[B3LYP-D4/C-PCM with no outer waters] neutral complex [Ca(SO₄)(H₂O)₅] in water, distorted pentagonal bipyramidal, singlet, ligand bound by 2 sulfuryl O; ligand, in any protonation state: sulfate: shortest bond length from Ca to the ligand's sulfuryl O = 2.428 Å, longest bond length from Ca to the ligand's sulfuryl O = 2.449 Å, d_min(Ca–OH2) = 2.394 angstrom, largest Ca–Ow bond distance = 2.436 angstrom